{"formula": "Sr2ICl3", "sg": "P3m1", "xc": "DD-r2SCANH with spin-orbit coupling", "Eg^dir − Eg (DD-r2SCANH) [eV]": 0.00}
{"formula": "RhVO4", "sg": "I41md", "xc": "DD-r2SCANH with spin-orbit coupling", "Eg^dir − Eg (DD-r2SCANH) [eV]": 0.03}
{"formula": "CsHfF5", "sg": "Pnma", "xc": "DD-r2SCANH with spin-orbit coupling", "Eg^dir − Eg (DD-r2SCANH) [eV]": 0.00}
{"formula": "CaBeF4", "sg": "P21/c", "xc": "DD-r2SCANH", "Eg^dir − Eg (DD-r2SCANH) [eV]": 0.00}
{"formula": "Li2AuCl3", "sg": "P2/c", "xc": "DD-r2SCANH with spin-orbit coupling", "Eg^dir − Eg (DD-r2SCANH) [eV]": 0.24}
{"formula": "Li2B2O3F2", "sg": "Ccc2", "xc": "DD-r2SCANH", "Eg^dir − Eg (DD-r2SCANH) [eV]": 0.30}
{"formula": "Rb(ClO4)Ne", "sg": "P63mc", "xc": "DD-r2SCANH with spin-orbit coupling", "Eg^dir − Eg (DD-r2SCANH) [eV]": 0.00}